At the DFT-r2SCAN level, NaAl(SO4)2 [No. 12] shows a band-gap shift per unit pressure of 110 meV/GPa, a calculated dE_g/d ln V of -4.13 eV, a calculated V(∂E_g^dir/∂V) of -4.86 eV and a bulk modulus B of 37.6 GPa.

According to DFT-r2SCAN, Ag2O(SO4) [C2/m] has an average volume per atom of 14.7 Å³ per atom.

According to DFT-HSE06, ZnNb4Te8 [No. 216] has a max. abs. magnetic moment per Nb atom (within atomic spheres) of 0.91 μB.

At the DFT-r2SCAN level, Ca2Bi2O5 [No. 14] shows a second-order elastic constant C44 of 39.6 GPa, a second-order elastic constant C55 of 27.7 GPa, a second-order elastic constant C66 of 30.0 GPa, a second-order elastic constant C15 of -29.9 GPa, a second-order elastic constant C25 of -10.1 GPa and a second-order elastic constant C35 of -19.5 GPa.

According to DFT-r2SCAN, LaIr2SnGe [No. 129] (remark: metallic, and in good metals electrons carry most of the heat) has a B/G of 3.64, a speed of sound (longitudinal) of 4.14 km/s, a transverse acoustic velocity of 1.85 km/s, a mean acoustic wave velocity of 2.09 km/s, a Θ_D of 228 K and a lower limit of lattice thermal conductivity of 0.58 W m-1 K-1.

At the DFT-r2SCAN level, ZrRhCu2 [No. 119] shows a distance between the nearest rhodium and copper atoms of 2.73 angstrom and a distance between the nearest zirconium and copper atoms of 2.73 angstrom.

At the r²SCAN+rVV10 level, NH4Te2·NH3 [P1] shows a CIELAB lightness L* of 53, a CIE a* of -7, a CIE 1976 b* coordinate of -9 and a chroma in the CIE L*a*b* colour space of 11.

At the DFT-r2SCAN level, Zr4ZnSb [No. 124] shows an E_f of -0.42 eV per atom.

According to r²SCAN+rVV10, K4Ta2S11 [No. 2] has a splitting of the top two valence bands of 0.00 eV.

According to DFT-r2SCAN, Y2PdPt3Ga2 [No. 156] has a bulk modulus B_0 of 133 GPa.

At the r²SCAN+rVV10 level, CsNaTcO4 [No. 82] shows a magnetic moment of 0.00 μB per atom.

At the DFT-HSE06 level, C12H16Br2N2Na2O7S2 [No. 5] shows a calculated minimum direct band gap of 4.60 eV and a calculated E_gap with SO coupling of 4.54 eV.

According to DFT-r2SCAN, Ca5AgAl2 [I4/mcm] has a ρλ figure of merit along the worst transport axis of 28.8 ×10⁻¹⁶ Ω m².

According to r²SCAN shifted to the HSE06 gap, Li2PaRuO6 [No. 148] has a n(E ⊥ c) at 589 nm of 2.56 and a refractive index at 589 nm for light polarized along c of 2.62.

According to DFT-r2SCAN, Y2Ni3CuGe4 [No. 115] has a bare conduction-electron plasma energy E_p of 5.16 eV, a smallest eigenvalue of the unscreened plasma frequency tensor of 4.46 eV, a lowest volume plasmon energy E_p of 16.46 eV, a plasmonic quality factor −ε_1/ε_2 at 633 nm of 0.31, a total solar absorptance of an opaque surface of 42 % and a VLT (10 nm film) of 40 %.

According to r²SCAN+rVV10, Ca3GeBr8 [No. 166] has an electron density-of-states effective mass of 0.78 m_0, a CB effective density of states at 300 K of 1.7e+19 per cm³, an energy separation between the two lowest conduction bands of 0.78 eV, an effective hole mass of 1.8 m_0, a hole density-of-states effective mass of 6.6 m_0 and a 300 K effective density of valence-band states N_V of 4.3e+20 per cm³.

At the r²SCAN+rVV10 level, PbHgIn2I4 [No. 12] shows an E_f of -0.51 eV per atom.

According to DFT-r2SCAN, cubic GeV4S8 has a second-order elastic constant C11 of 115 GPa, a second-order elastic constant C12 of 37.9 GPa and a second-order elastic constant C44 of 51.8 GPa.

According to DFT-r2SCAN, La6N5 [No. 12] has a plasma energy of 3.18 eV, an rms electron group velocity at E_F of 5.05 ×10⁵ m/s, a bulk resistivity × electron mean free path of 25.5 ×10⁻¹⁶ Ω m², a min. plasma freq. of 2.83 eV, a Drude plasma energy (maximum over directions) of 3.39 eV and a ρλ product along the best axis of 21.9 ×10⁻¹⁶ Ω m².

According to DFT-r2SCAN, the 99Ru Mössbauer spectrum of Zr6RuIn [R-3] has an isomer shift at Ru nuclei with respect to a metallic Ru absorber of 0.18 mm/s, an eQV_zz(Ru) of -0.06 mm/s, a V_zz at the Ru nucleus of -0.72 ×10²¹ V/m² and a η_Q(Ru) of 0.00.

According to DFT-r2SCAN, Zr5Si2Bi [No. 140] has a bulk modulus B_0 of 122 GPa.

According to DFT-r2SCAN, Hg2Ru2O7 pyrochlore has a ⟨μ_spin(Ru)⟩ including induced moments of 2.45 μB.

At the DFT-r2SCAN level, Nb4Al2C [No. 227] shows an average Nb Bader charge of 0.52 e, an average Al Bader charge of -0.09 e and an average C Bader charge of -1.89 e.

At the DFT-r2SCAN level, Sr2MgPd4P3 [No. 115] shows a V_zz at the Sr nucleus of 2.54 ×10²¹ V/m², a η_Q(Sr) of 0.30, a Sr quadrupolar coupling constant C_Q (absolute value) of 18.8 MHz, a highest Sr NQR frequency of 3.10 MHz, a V_zz at the Mg nucleus of 0.37 ×10²¹ V/m² and a η_Q(Mg) of 0.00.